| Formula | Space group | Functional | Net magnetic moment [μB per atom] |
|---|---|---|---|
| Eu4MnS5 | I4 | PBE | 2.30 |
| MnPdHg8 | Pm | r2SCAN | 0.00 |
| Ba2SnP4 | I-42d | r2SCAN | 0.00 |
| strontianite (strontium carbonate) | Pnma | HSE06 | 0.00 |
| Na2MnTeO6 | P-31c | PBE | 0.00 |
| Li5Tc3O13 | P6_3 | r2SCAN | 0.00 |
| tellurium dioxide | P6_2 | r2SCAN | 0.00 |
| rock-salt mercury sulfide | Fm-3m | r2SCAN+rVV10 | 0.00 |
| mercurous nitrate | C2/m | r2SCAN+D4 | 0.00 |
| BaMg2Sb2 | P-3m1 | r2SCANh | 0.00 |
| barium monoferrite | Pmna | r2SCAN+U | 0.00 |
| Na3Co2AlO6 | P-3m1 | r2SCAN | 0.00 |